Calculated properties

r2SCAN+rVV10 predicts that ordered WS0.5Se0.5Te (space group P3m1) has a mean atomic volume of 22.3 A^3/atom. PET-OMAD-S (machine-learned potential) predicts that Al4NPAs2 (space group R3m) has an elastic stiffness c44 of 34.25 GPa, a polycrystalline Poisson's ratio ν (Hill average) of 0.346, a Vickers hardness H_V from an empirical formula of 4.479 GPa, a longitudinal wave speed c_L in a polycrystal of 6.151 km s⁻¹, a v_t (polycrystal) of 2.986 km s⁻¹ and an elastic Debye temperature θ_D of 375.1 K. GGA-PBEsol gives Mo3VN4 (space group P-3m1) a mean atomic volume of 9.5 A^3/atom. LDA gives VInTe4 (space group P2/m) a calculated band-gap energy of 0.00 eV. GGA-PBEsol gives TaSiCSn (space group Pmm2) (-2.4% biaxial strain in the (001) plane) a mean atomic volume of 15.9 A^3/atom. LDA predicts that Sc2GaAl2P5 (space group Imm2) has a hole conductivity effective mass (directional harmonic mean) of 0.505 m0. GGA-PBE predicts that Ta3W3C4 (space group P3m1) has a calculated band-gap energy of 0.00 eV. GGA-PBE gives Sc2CdO4 (space group Fd-3m) an average electron effective mass of 0.35 m0.